DFT results

| Crystal | Functional | Work of separation W_sep [J/m2] | Shortest film–substrate distance [Å] | Interface dipole (ID) [eV] |
|---|---|---|---|---|
| trigonal silicon nitride (10-10)/AlGaAs2 (112) [zincblende (110)] interface, fit 3 | r²SCAN+rVV10 | 1.24 | 1.81 | -0.739 |